Simulation summary

Cu2Al3 in P-3m1, Al_Cu–Cu_Al double antisite, charge: 0 | r²SCAN | antisite pair formation energy (nearby sites): 1.30 eV
LaZn4 in Cmcm, (1 1 0) face, outermost layer Zn, subsurface 2 Zn | r²SCAN | average surface stress (fxx + fyy)/2 (positive in tension): 0.5 N/m
ZnP2N4 in R-3, (02-21) face, outermost layer P, subsurface N, P and ZnN3, from the bulk band edges | HSE | ionization potential (IP): 7.23 eV
LaNiRuSi2 in I-4m2, (1 0 1) face, outermost layer Si, subsurface Ru | r²SCAN | work function φ: 4.61 eV
CdAlSbTe in R3m, Si on Al's site | r2SCAN+rVV10 with HSE06 band edges | zero-phonon line energy E_ZPL for capture of a hole by the defect with charge 0: 1.48 eV | E_rel (h⁺ capture at q = 0): 0.16 eV | average phonon energy ⟨ħω⟩ for hole trapping at a defect of charge 0: 22 meV | lower bound on the Huang–Rhys factor S for hole capture in charge state 0: 7.4 | classical hole capture barrier from the configuration coordinate diagram (initial charge 0): 2.70 eV | photoluminescence peak energy for radiative recombination of a valence-band hole with the defect in charge state 0: 1.32 eV
Sr3B2S6 in C2/c, (1 1 0) face, outermost layer Sr, subsurface S, from the bulk band edges | r²SCAN | ionization potential (IP): 4.55 eV
Mg3Se2S in Cc, (0 0 1) face, outermost layer 2 Mg, subsurface Se2S and, on the other side, outermost layer Mg, subsurface Se2S | r2SCAN+rVV10 | average surface energy: 1.01 J m-2 | directionally averaged mean tensile surface stress f: 0.1 N/m
Nb2PdS6 in C2/m, (4 0 -1) face, outermost layer S, subsurface S, Nb, S and Pd | r2SCAN+rVV10 | change in distance of the outermost S atoms from the slab midplane on relaxation: -0.68 angstrom
Sr10Al4Si6O in Immm, (1 0 0) face, outermost layer Sr10Al4Si6O, subsurface Sr10Al4Si6O | r²SCAN | average surface stress (fxx + fyy)/2 (positive in tension): 0.4 N/m
ZnO, migration of the S(O)–Va(O) pair, charge state +2 | HSE (remark: this method missed its lab check) | migration energy within the (0 0 1) plane: 1.62 eV
PtCu4 in I4/m, (1 1 0) face, outermost layer Cu, subsurface Cu and Pt | r²SCAN | change in distance of the outermost Cu atoms from the slab midplane on relaxation: -0.16 angstrom
AgAl(SO4)2 in C2/m, (001) surface, ending in half a plane of Ag over O, from the bulk band edges | r²SCAN | EA: 1.72 eV
Sr2AuGa7 in P4mm, (1 1 2) face, outermost layer AuGa, subsurface Sr2Ga4 and, on the other side, outermost layer 2 Ga, subsurface Sr2Ga4 | r²SCAN | average surface energy: 0.78 J m-2 | directionally averaged mean tensile surface stress f: 1.4 N/m
Pb0.857Cd0.143Se in Fm-3m, random solid solution | r2SCAN+rVV10 | volume per atom: 28.0 Å3/atom
LiTaF6 in R-3, lithium self-interstitial | r2SCAN with HSE06 band edges (remark: further charges may be stable) | emission linewidth at 300 K for hole capture by the 0 charge state: 0.56 eV
La2MgO4 in Cmce, (111) surface, ending in O over La, La, O and O | r²SCAN | surface LUMO depth below the bulk conduction band minimum: 0.59 eV | average surface stress (fxx + fyy)/2 (positive in tension): -0.6 N/m
YFe4Al8 in I4/mmm, (110) surface, ending in YFe2 over 2 Al | r²SCAN | work function φ: 3.48 eV
Mo2FeB2 in P4/mbm, (1 0 0) face, outermost layer a half-occupied layer of Fe, subsurface B | r²SCAN | change in distance of the outermost Fe atoms from the slab midplane on relaxation: -0.07 angstrom
La2SiO4Se in Pbcm, F on Se's site | r2SCAN with HSE06 band edges (remark: further charges may be stable) | number of unpaired electrons in the +1 charge state: 0.00 | number of unpaired electrons in the 0 charge state: 1
GeAs in R3m | r2SCAN+rVV10 | shortest Ge–As bond length: 2.45 angstrom
YPt2In in P6_3/mmc, (10-12) face, outermost layer Pt, subsurface YPt | r²SCAN | change in distance of the outermost Pt atoms from the slab midplane on relaxation: -0.36 angstrom
triclinic KGdMo2O8, (0 1 -1) face, outermost layer O, subsurface 2 O | r²SCAN | change in distance of the outermost O atoms from the slab midplane on relaxation: 0.05 angstrom
Tl3SbS3 in R3m | r2SCAN+rVV10 with HSE06 band edges | depth of the n-type pinning level below EC: 0.29 eV
MgGa2GeN4 in I-42m, silicon on the gallium site | DD-RSH-CAM | (+1/0) defect level above the top of the valence band: 3.91 eV | (+1/0) defect level below the bottom of the conduction band: 0.03 eV